Computed values

mBJ gives Y$_2$ScGaO$_6$ (R$\bar{3}$, No. 148) an electron effective mass of 2.39 electron masses.

vdW-DF-C09 predicts that CuMg$_3$O$_4$ (R$\bar{3}$m, No. 166) (in the unit cell of CdMg$_3$O$_4$) has a density of states within about 0.2 eV of the Fermi level of 0.516 states/eV per atom, a spin polarisation near the Fermi level of -99.94 % and a largest spin moment on one atom of 0.570 μB.